1. an N vacancy near the interface of SiO2 on GaN(1-100), 1.8 Å into the GaN from interface 2, at a site bonded to 4 Ga: hybrid DFT (HSE06) (remark: one site in one model; a metastable level; this method missed its lab check) vertical trap level above EV of GaN, charge state 0 → -1 3.99 eV, reorganization energy in the final charge state, q = 0 → -1 0.86 eV, vertical trap level above EV of GaN, charge state -1 → 0 2.31 eV, reorganization energy in the final charge state, q = -1 → 0 0.82 eV, configuration-coordinate difference ΔQ between the 0 and -1 charge states 3.6 amu^½ Å
2. a Si dangling bond (backed by three N) near the interface of Si3N4 on the polar faces of GaN, 5.1 Å into the amorphous Si3N4 from interface 2, the N face, (000-1), of GaN against Si3N4: hybrid DFT (HSE06) (remark: one site in one model; the glass itself may hold the carrier; this method missed its lab check) vertical trap level above EV of GaN, charge state 0 → -1 3.97 eV, reorganization energy in the final charge state, q = 0 → -1 1.05 eV, vertical trap level above EV of GaN, charge state -1 → 0 1.83 eV, reorganization energy in the final charge state, q = -1 → 0 1.09 eV, configuration-coordinate difference ΔQ between the 0 and -1 charge states 1.8 amu^½ Å
3. missing O atom near the interface of an Al2O3 film on GaN(0001), amorphous Al2O3 side of interface 1, 0.8 Å in, GaN Ga face (0001), bonded to 2 Al + 1 Ga: hybrid DFT (HSE06) (remark: one site in one model; a metastable level; a lower structure may be missing; this method missed its lab check; includes rebonding) vertical trap level above EV of GaN, charge state +1 → +2 0.67 eV, reorganization energy in the final charge state, q = +1 → +2 1.60 eV, configuration-coordinate difference ΔQ between the +2 and +1 charge states 13.3 amu^½ Å
4. an N vacancy near the interface of pseudomorphic Al0.25Ga0.75N on GaN(0001), 6.2 Å into the GaN from interface 2, the N face, (000-1), of GaN against Al0.25Ga0.75N, at a site bonded to 4 Ga: hybrid DFT (HSE06) (remark: one site in one model; a metastable level; this method missed its lab check) vertical trap level above EV of GaN, charge state +3 → +2 1.43 eV, reorganization energy in the final charge state, q = +3 → +2 0.94 eV, vertical trap level above EV of GaN, charge state +2 → +3 -0.34 eV, reorganization energy in the final charge state, q = +2 → +3 0.83 eV, configuration-coordinate difference ΔQ between the +3 and +2 charge states 3.9 amu^½ Å